Computed values

Sr2Au3 (Cmcm, #63) by DFT (r2SCAN) => ε_2 at 3 eV excluding the intraband (Drude) term 8.1, ε_2 at 5 eV excluding the intraband (Drude) term 4.4
SrCaY2Se4 (P2/m, #10) by r²SCAN+rVV10 => ε_2 at 3 eV excluding the intraband (Drude) term 0.78, ε_2 at 5 eV excluding the intraband (Drude) term 5.3
Ti2TaFe3 (P4/mmm, #123) by DFT (r2SCAN) => ε_2 at 0.5 eV excluding the intraband (Drude) term 56, ε_2 at 0.75 eV excluding the intraband (Drude) term 36, ε_2 at 1 eV excluding the intraband (Drude) term 30, ε_2 at 1.25 eV excluding the intraband (Drude) term 29, ε_2 at 1.5 eV excluding the intraband (Drude) term 27, ε_2 at 2 eV excluding the intraband (Drude) term 28
Ca2Au8Sn (C2/m, #12) by DFT (r2SCAN) => ε_2 at 0.5 eV excluding the intraband (Drude) term 87, ε_2 at 0.75 eV excluding the intraband (Drude) term 42, ε_2 at 1 eV excluding the intraband (Drude) term 28, ε_2 at 1.25 eV excluding the intraband (Drude) term 28, ε_2 at 1.5 eV excluding the intraband (Drude) term 27, ε_2 at 2 eV excluding the intraband (Drude) term 15
Ni2SnTe3 (P-3m1) by r²SCAN+rVV10 => ε_2 at 0.5 eV excluding the intraband (Drude) term 87, ε_2 at 0.75 eV excluding the intraband (Drude) term 50, ε_2 at 1 eV excluding the intraband (Drude) term 41, ε_2 at 1.25 eV excluding the intraband (Drude) term 32, ε_2 at 1.5 eV excluding the intraband (Drude) term 28, ε_2 at 2 eV excluding the intraband (Drude) term 19
WMn4Ru (F-43m, #216) by DFT (r2SCAN) => ε_2 at 3 eV excluding the intraband (Drude) term 26, ε_2 at 5 eV excluding the intraband (Drude) term 12
LaRhIn (C2/m, #12) by DFT (r2SCAN) => ε_2 at 3 eV excluding the intraband (Drude) term 11, ε_2 at 5 eV excluding the intraband (Drude) term 8.7
MgHfPt (Pnma, #62) by DFT (r2SCAN) => ε_2 at 0.5 eV excluding the intraband (Drude) term 75, ε_2 at 0.75 eV excluding the intraband (Drude) term 40, ε_2 at 1 eV excluding the intraband (Drude) term 30, ε_2 at 1.25 eV excluding the intraband (Drude) term 21, ε_2 at 1.5 eV excluding the intraband (Drude) term 14, ε_2 at 2 eV excluding the intraband (Drude) term 12
LaMgPd2Zn2 (P-3m1) by DFT (r2SCAN) => ε_2 at 0.5 eV excluding the intraband (Drude) term 64, ε_2 at 0.75 eV excluding the intraband (Drude) term 50, ε_2 at 1 eV excluding the intraband (Drude) term 43, ε_2 at 1.25 eV excluding the intraband (Drude) term 28, ε_2 at 1.5 eV excluding the intraband (Drude) term 26, ε_2 at 2 eV excluding the intraband (Drude) term 11
LaPdAuIn (R3m) by DFT (r2SCAN) => ε_2 at 0.5 eV excluding the intraband (Drude) term 46, ε_2 at 0.75 eV excluding the intraband (Drude) term 46, ε_2 at 1 eV excluding the intraband (Drude) term 33, ε_2 at 1.25 eV excluding the intraband (Drude) term 21, ε_2 at 1.5 eV excluding the intraband (Drude) term 16, ε_2 at 2 eV excluding the intraband (Drude) term 7.8
La2Ni2GeSi (P4mm, #99) by DFT (r2SCAN) => ε_2 at 3 eV excluding the intraband (Drude) term 12, ε_2 at 5 eV excluding the intraband (Drude) term 10
MgPd2Zn10 (Fmmm, #69) by DFT (r2SCAN) => ε_2 at 3 eV excluding the intraband (Drude) term 9.9, ε_2 at 5 eV excluding the intraband (Drude) term 3.8
ScMgIrPd (P4mm, #99) by DFT (r2SCAN) => ε_2 at 0.5 eV excluding the intraband (Drude) term 80, ε_2 at 0.75 eV excluding the intraband (Drude) term 106, ε_2 at 1 eV excluding the intraband (Drude) term 48, ε_2 at 1.25 eV excluding the intraband (Drude) term 37, ε_2 at 1.5 eV excluding the intraband (Drude) term 34, ε_2 at 2 eV excluding the intraband (Drude) term 15
ThPt4Ge12 (Im-3) by DFT (r2SCAN) => ε_2 at 0.5 eV excluding the intraband (Drude) term 95, ε_2 at 0.75 eV excluding the intraband (Drude) term 64, ε_2 at 1 eV excluding the intraband (Drude) term 33, ε_2 at 1.25 eV excluding the intraband (Drude) term 19, ε_2 at 1.5 eV excluding the intraband (Drude) term 11, ε_2 at 2 eV excluding the intraband (Drude) term 22
Dy2MgGe2 (P4/mbm, #127) by DFT (r2SCAN) => ε_2 at 3 eV excluding the intraband (Drude) term 15, ε_2 at 5 eV excluding the intraband (Drude) term 9.2
TmRuB2 (Pnma, #62) by DFT (r2SCAN) => ε_2 at 3 eV excluding the intraband (Drude) term 13, ε_2 at 5 eV excluding the intraband (Drude) term 10
CaAl (Pbcm, #57) by DFT (r2SCAN) => ε_2 at 3 eV excluding the intraband (Drude) term 9.0, ε_2 at 5 eV excluding the intraband (Drude) term 4.7
Sc5ZrRh6 (Cmmm, #65) by DFT (r2SCAN) => ε_2 at 0.5 eV excluding the intraband (Drude) term 56, ε_2 at 0.75 eV excluding the intraband (Drude) term 36, ε_2 at 1 eV excluding the intraband (Drude) term 30, ε_2 at 1.25 eV excluding the intraband (Drude) term 23, ε_2 at 1.5 eV excluding the intraband (Drude) term 17, ε_2 at 2 eV excluding the intraband (Drude) term 11
Ca3Mg7Ag4 (C2/m) by DFT (r2SCAN) => ε_2 at 3 eV excluding the intraband (Drude) term 3.3, ε_2 at 5 eV excluding the intraband (Drude) term 2.5
Y3Cu4Si4 (Immm, #71) by DFT (r2SCAN) => ε_2 at 0.5 eV excluding the intraband (Drude) term 69, ε_2 at 0.75 eV excluding the intraband (Drude) term 43, ε_2 at 1 eV excluding the intraband (Drude) term 30, ε_2 at 1.25 eV excluding the intraband (Drude) term 21, ε_2 at 1.5 eV excluding the intraband (Drude) term 14, ε_2 at 2 eV excluding the intraband (Drude) term 10
Hf3TiAs2P2 (P3m1, #156) by DFT (r2SCAN) => ε_2 at 3 eV excluding the intraband (Drude) term 11, ε_2 at 5 eV excluding the intraband (Drude) term 9.3
Ba3Bi2InO9 (P-3m1, #164) by DFT (r2SCAN) => ε_2 at 0.5 eV excluding the intraband (Drude) term 0.00, ε_2 at 0.75 eV excluding the intraband (Drude) term 0.00, ε_2 at 1 eV excluding the intraband (Drude) term 0.00, ε_2 at 1.25 eV excluding the intraband (Drude) term 0.44, ε_2 at 1.5 eV excluding the intraband (Drude) term 3.1, ε_2 at 2 eV excluding the intraband (Drude) term 1.1
CeMgNi4 (F-43m, #216) by DFT (r2SCAN) => ε_2 at 3 eV excluding the intraband (Drude) term 13, ε_2 at 5 eV excluding the intraband (Drude) term 9.0
HfCoB4 (Pbam) by DFT (r2SCAN) => ε_2 at 3 eV excluding the intraband (Drude) term 12, ε_2 at 5 eV excluding the intraband (Drude) term 11